Computed values

At the r²SCAN+rVV10 level, MoO2Cl2 on clean TaC(100) (adsorbed as the whole molecule, 0.78 per square nanometre) shows a closest bonding distance of adsorbate Cl to surface Ta of 2.54 Å, a closest bonding distance of adsorbate O to surface Ta of 1.99 Å, a closest bonding distance of adsorbate Mo to surface C of 1.96 Å, a maximum adsorption-induced Mo–Cl bond length change of 0.264 Å and a maximum adsorption-induced Mo–O bond length change of 0.200 Å.